optPBE-vdW gives tetragonal Rh2IrTi (P4/mmm, tetragonal) a D(E) averaged from about 0.4 eV below to about 0.4 eV above E_F of 0.877 states/eV per atom and a ΔE_mix vs. Pm-3m TiIr3 and Pm-3m TiRh3 of -4.663 meV atom⁻¹.
PET-MAD-S 1.6 (machine-learned potential) gives Zn2GaPN4 (I-4) a bulk modulus K of 189 GPa.